DFT results

Hf2S5Se3Sn2 [Cm, no. 8] was studied in vdW-DF-cx (remark: doubtful), where its hole mass (harmonic mean over directions) equals 0.598 m_e. Within PBEsol, the neutral Si vacancy in MgO4SiZn [Imma, no. 74] (periodic cell with 28 atoms) is found to have a net spin moment of the cell of 4 μB and a largest spin moment on one atom of 0.626 μB. A sheet of InGaSSe [P3m1] (1 layer) was studied in PET-MAD-S 1.6+D3(BJ) (machine-learned potential), where its cleavage energy equals 0.38 J/m2. Within r2SCAN, the (100) surface of AuKS [Cmcm, no. 63] (6.3-Å-thick slab) is found to have an electron affinity of 2.23 eV. Within PBE, Cl substituting for O (site 1 of 7) in Ba2O13Ti6 [C2/m, no. 12] (7.69% Cl substitution) (remark: doubtful) is found to have a density of states within about 0.4 eV of the Fermi level of 0.289 states/eV per atom. Ga substituting for Si (next to 2 Co, 2 Ni and 6 Si) in CoNiSi4 [P4/nmm, no. 129] (sublattice concentration 1/32) was studied in PBEsol, where its substitution energy equals 0.49 eV. Within PET-OMat-S (machine-learned potential), Al2Cd2Mg3 [Cm, no. 8] is found to have a bulk modulus of 50 GPa. The (100) surface of Cu2Sb [P4/nmm, no. 129] (10.1-Å-thick slab) was studied in PET-OMat-S (machine-learned potential), where its surface energy equals 0.87 J/m2.